At the HSE06 hybrid DFT level, Si on O's site in ferroelectric LiNbO3 (R3c) (with the pure elements as reservoirs) (remark: not checked against measurements) shows a formation energy at the VBM for charge state +4 of -9.43 eV, a formation energy at the VBM for charge state +2 of -0.82 eV, a formation energy at the VBM for charge state +1 of 3.52 eV, a formation energy at the VBM for charge state -1 of 12.96 eV and a formation energy at the VBM for charge state -2 of 17.95 eV.